Computed values

crystal; space group; system; method; remark; result
SrCa3Zn8; P3m1; neutral Zn vacancy (site 2 of 4), 36-atom cell, from the pure elements; GGA-PBEsol; -; defect formation energy 1.46 eV
ThNCl; P4/nmm; -; HSE06; -; volume 19.4 Å³/atom
Rb2YScS4; P-3m1; -; GGA-PBEsol; -; bulk modulus 49 GPa
Ti6V6CrCu2; Fmmm; -; MACE-MPA-0 (machine-learned potential); -; "shear modulus (Hill average) 30.23 GPa; Young's modulus (Hill average) 83.70 GPa; highest zone-centre vibration of the computed cell 230.2 cm⁻¹; energy of mixing from Ti2V2Cu and Ti2V2Cr in the I4/mmm structure 6.056 meV/atom; Poisson's ratio (Hill average) 0.384; longitudinal speed of sound in a polycrystal 5.200 km/s"
RhGe4; P3_121; In_Ge center (site 1 of 3), substitution level 1/24; r2SCAN+SOC; doubtful: it includes the strain energy of another functional's geometry; substitution energy 0.06 eV
MgFePd6; P4/mmm; -; GGA-PBEsol; -; "density of states within about 0.4 eV of the Fermi level 0.867 states/eV per atom; spin polarisation near the Fermi level -12.68 %; largest spin moment on one atom 3.183 μB"
RuNi3Al4; P4/mmm; -; GGA-PBEsol; -; bulk modulus 182 GPa
LaPd6Cu6; C2/m; neutral Pd vacancy (site 3 of 3), 26-atom cell; GGA-PBEsol; -; density of states within about 0.4 eV of the Fermi level 0.359 states/eV per atom
HfZr3S6Se2; P1; -; rVV10; doubtful: it relaxed to a cell whose proportions differ from the given one's by over 8%; "calculated widest gap near the Fermi level 0.461 eV; calculated gap between filled and empty levels 0.461 eV"
ZrNiBi; Cmcm; -; rVV10; without LO-TO splitting; top optical phonon 244 cm-1
WMoCrC3; P3m1; (11-20)-oriented surface, 4.3 Å slab; r²SCAN; -; "mean distance to the nearest neighbour 2.000 Å; distance between the film's outermost nuclei 2.724 Å; shortest distance between two atoms 1.889 Å"
MgNb2S4; Pnnm; (001)-oriented surface, 5.0 Å slab; HSE06; doubtful; calculated smallest direct gap 0.540 eV
Ti5S4; I4/m; (110)-oriented surface, 13.2 Å slab; MS1; -; density of states within about 0.2 eV of the Fermi level 0.645 states/eV per atom
Ag4AuSnBi2; P-4m2; -; GGA-PBEsol; -; calculated band gap 0.00 eV
Pd2B; Pnnm; (110) surface, 13.8 Å film; HSE06; doubtful: it includes the strain energy of another functional's geometry; surface energy 1.35 J/m2
GeAs2; -; neutral Ge_As center (site 4 of 4) in a sheet, 48 atoms/cell; HISS; doubtful; calculated widest gap near the Fermi level 0.884 eV
Y5SbSe4; C2/m; Cl_Se center (site 2 of 2), substitution level 1/20; HSE06; doubtful: it includes the strain energy of another functional's geometry; substitution energy 1.53 eV
Hf2Zr2VS10; C2/m; neutral Hf-on-Zr antisite, 30-atom cell, from the pure elements; PET-OMat-S (machine-learned potential); doubtful: it includes the strain energy of another functional's geometry; defect formation energy -0.09 eV
ordered Ta3W0.5Mo0.5; I4/mmm; neutral Va_Mo center, pure-element reservoirs, 32-atom supercell; PET-OMAD-S (machine-learned potential); -; defect formation energy 3.16 eV
Ta3Nb4CN6; P3m1; -; HSE06; -; "density of states within about 0.4 eV of the Fermi level 0.184 states/eV per atom; shear modulus (Hill average) 250.8 GPa; Young's modulus (Hill average) 607.8 GPa; elastic constant C11 673.7 GPa; elastic constant C12 198.8 GPa; elastic constant C13 134.8 GPa"
CrFe2Rh3; Cmmm; (010) surface, 11.2 Å film; r²SCAN; doubtful; calculated band gap 0.00 eV
Ca2AlO4; I4/mmm; neutral Ca_i center, 35 atoms/cell; HSE06; -; density of states within about 0.4 eV of the Fermi level 0.456 states/eV per atom
W2Mo3S6Se4; Cm; free-standing 2D crystal, 2-layer stack; HSE06+D3(BJ); -; "calculated smallest direct gap 2.001 eV; hole mass (harmonic mean over directions) 1.029 m_e"
Zn4SeTeS2; Cm; -; GGA-PBEsol; -; volume 22.1 Å³/atom